Computed values

DD-PBE0 predicts that fluorine substituting for oxygen in amorphous InGaZnO4 (on O site, pre-defect bond distances to Ga/Zn/In = 1.89/1.95/2.12 Å) (remark: a learned potential made the glass; not checked against measurements; one site in one model) has a trap depth Ec − Et (+1/−1) of -0.97 eV.